DFT results

formula  symmetry  system  theory  remark  result
RuCuAl4  I422  (100) surface plane, 8.9 Å thick  r2SCAN  -  work function 4.4 eV
ScHO2  Cmc21  N substituting for O (3-fold site), 12.5% N  r²SCAN+D3(BJ)  doubtful  largest spin moment on one atom 0.582 μB